DFT results

Formula; Method; Remark; Intrinsic activation energy of the surface step, from the adsorbed reactant [eV]
decomposition of surface-bound CH3C(O)NC to surface-bound CH2C(O)NC and hydrogen adatom on Ru(10-15); optB88-vdW//rev-vdW-DF2; the same calculation in rev-vdW-DF2 missed its lab check; 0.55
reaction MoHCp(CO)2* → MoH(CO)2* + (Cp)* on Mo(110); RPBE//rev-vdW-DF2; "a lower path, on which other bonds change too, may exist; DFT didn't follow the whole path"; 2.36